ωB97M(2) with measured sublimation enthalpies run on the reaction Ir(CH2CHCHCH2)Cp(g) + 1/2 H2(g) → Ir(s) + CpH(g) + CH2CHCHCH2(g) (remark: the same calculation in ωB97M-V missed its lab check) finished: enthalpy of reaction at 298 K = 0.57 eV
LDA run on calcium- and zirconium-codoped wurtzite AlN, with 8.33% and 8.33% of cation sites occupied, respectively, (0001) film, εxx = εyy = 0%, single SQS cell (Al40Ca4Zr4N48) (remark: not checked against measurements) finished: longitudinal wave velocity along the c axis at constant electric displacement = 9.30 km/s